First-principles data

- θ-TaN, point defect Ti(Ta): GGA-PBEsol (remark: not checked against measurements) defect relaxation volume -1.8 Å³, rate of change of formation energy with (001) in-plane biaxial tensile strain 48 meV/%, strain coefficient of the formation energy for uniaxial stress along [100], tension positive 17 meV/%
- monoclinic HfO2 (P21/c), F on O's site next to a vacancy of O, in the lowest form on its migration path: GGA-PBEsol (remark: a rival form or path lies close; not checked against measurements) relaxation volume for q = +1, EF at the VBM -2.9 Å³, ΔV_rel (q = +1, EF = EC) -1.4 Å³